Calculations on trigonal LaMgAg₂Al₂ (space group P3̄m1, trigonal) with r2SCAN yield a La 5d orbital occupancy per atom of 2.2, an occupied La 5d band center relative to the Fermi level of -1.59 eV, a La 4f orbital occupancy per atom of 0.1, an occupied La 4f band center relative to the Fermi level of -1.41 eV, an Ag 4d orbital occupancy per atom of 9.7 and an occupied Ag 4d band center relative to the Fermi level of -5.46 eV.